DFT-PBEsol predicts that an isolated Al adatom at the A-type step (square microfacet) of Ag(111) (remark: the same calculation in r2SCAN+rVV10 missed its lab check on metal adatoms; the adatom is metastable, as it's lower once it enters or rearranges the surface) has an adsorption energy at the step foot, relative to the free atom (negative = bound) of -3.839 eV.